* (CH₃)₃CNH₂ adsorbed on a (111) rhodium surface already carrying 1.9 acetylacetonate groups per square nanometer, 1.57 nm² cell, acac: acetylacetonate: rev-vdW-DF2 minimum adsorbate–surface N–Rh distance 2.15 Å, d_max(C-C) within the adsorbate 1.54 Å, C–N bond length in the adsorbate 1.51 Å